DFT (r2SCAN) predicts that AgCuAu2Sn2 (space group #63) (under biaxial strain of +2.4% in the (001) plane) has a density of states within about 0.4 eV of the Fermi energy of 0.324 states/eV per atom and a mean in-plane stress σ∥ (positive = tensile) of 2.613 GPa.

DFT-LDA predicts that Na5LiSe6 (space group #189) (at 3 GPa) has a density of states within about 0.4 eV of the Fermi energy of 0.360 states/eV per atom.

PW91 gives Ta2NbCN2 (space group #8) a density of states within about 0.4 eV of the Fermi energy of 0.238 states/eV per atom.

PBE+rVV10L gives In2AsSb (space group #99) (initialized in orthorhombic Pmm2) (remark: doubtful) a density of states within about 0.4 eV of the Fermi energy of 0.360 states/eV per atom.

DFT-LDA gives Ni3ZnO4 (space group #223) a density of states within about 0.4 eV of the Fermi energy of 0.392 states/eV per atom.

PW91 predicts that Cu12Sn2SiGe (space group #42) (under biaxial strain of -1% in the (010) plane) has a density of states within about 0.4 eV of the Fermi energy of 0.256 states/eV per atom.

DFT (PBE) predicts that Ni8In2Se (space group #123) (with the lattice vectors of Pd8In2Se) (remark: doubtful) has a density of states within about 0.4 eV of the Fermi energy of 1.339 states/eV per atom.

DFT (PBE) predicts that Mg2HgIn2Pb (space group #6) (under biaxial strain of -2% in the (010) plane) has a density of states within about 0.4 eV of the Fermi energy of 0.396 states/eV per atom.

DFT-LDA predicts that HfW2MoS8 (space group #187) has a density of states within about 0.4 eV of the Fermi energy of 0.099 states/eV per atom.

r2SCAN+D3(BJ) predicts that W3NbSe2Te6 (space group #6) has a density of states within about 0.4 eV of the Fermi energy of 0.295 states/eV per atom.

DFT (PBEsol) gives TiTaCo2Al8 (space group #44) a density of states within about 0.4 eV of the Fermi energy of 0.659 states/eV per atom, a spin polarization ratio near the Fermi energy of 0.72 % and a maximum local spin moment of 0.235 μB.

DFT (r2SCAN) gives PtPb3P2 (space group #1) a density of states within about 0.4 eV of the Fermi energy of 0.325 states/eV per atom.

WC predicts that Hf3Zr5Si8 (space group #6) has a density of states within about 0.4 eV of the Fermi energy of 0.296 states/eV per atom.

DFT (PBE) predicts that VSn3S8 (space group #166) has a density of states within about 0.4 eV of the Fermi energy of 0.419 states/eV per atom, a spin polarization ratio near the Fermi energy of 58.97 % and a maximum local spin moment of 0.916 μB.

DFT (PBE) gives jacutingaite (Pt2HgSe3) a density of states within about 0.4 eV of the Fermi energy of 0.196 states/eV per atom.

Experimentally, HgCr2S4 (Fd-3m) has an ordered moment of 2.71 μB (for Cr, 4.2 K). LDA (VWN) predicts that spinel mercury chromium sulfide has a density of states within about 0.4 eV of the Fermi energy of 0.274 states/eV per atom, a spin polarization ratio near the Fermi energy of 86.45 % and a maximum local spin moment of 2.792 μB.

DFT (r2SCAN) predicts that W3Mo5N8 (space group P-6m2) (-1.5% biaxial strain in the (0001) plane) has a density of states within about 0.4 eV of the Fermi energy of 0.358 states/eV per atom, an energy relative to the unstrained structure of 11.59 meV per atom and a mean in-plane stress σ∥ (positive = tensile) of -12.25 GPa.

vdW-DF predicts that Li2FeO3 (space group C2/m) (+2% biaxial strain in the (001) plane) has a density of states within about 0.4 eV of the Fermi energy of 0.415 states/eV per atom and a maximum local spin moment of 1.703 μB.

DFT-LDA predicts that Si6C5Ge (space group #156) has a density of states within about 0.4 eV of the Fermi energy of 0.141 states/eV per atom.

PBE+D3(BJ) predicts that MoReS4 (space group #164) has a density of states within about 0.4 eV of the Fermi energy of 0.449 states/eV per atom.

PBEsol+SOC gives Ge9Si2C5 (space group #6) a density of states within about 0.4 eV of the Fermi energy of 0.275 states/eV per atom.

PBE+D3(BJ) gives Sc2TeSe (space group P3m1) (-2.25% uniaxial strain along [1-100], other dimensions held) a density of states within about 0.4 eV of the Fermi energy of 0.588 states/eV per atom, an energy relative to the unstrained structure of 3.895 meV per atom and an applied uniaxial stress (σ > 0 for tension) of -2.361 GPa.

rev-vdW-DF2 predicts that CuMnSb (space group I-4m2) (-1% biaxial strain in the (100) plane) (remark: doubtful: the average over energy may be far from the value at the Fermi level itself, and can even change the other way) has a density of states within about 0.4 eV of the Fermi energy of 0.427 states/eV per atom.

DFT (PBEsol) gives Ni2AuIn3 (space group Cccm) (at 7.5 GPa) a density of states within about 0.4 eV of the Fermi energy of 0.420 states/eV per atom.